Computed values

Crystal, Symmetry, Case, Theory, Magnetic moment per atom [μB/atom], measured
Pb₂HfRuO₆, Fm-3m, +2.25% uniaxial strain along [110], GGA-PBE, 0.20, -
Fe₄N, Pm-3m, -, GGA-PBEsol, 1.43, "saturation moment per atom 1.78 μB (cubic, low temperature)"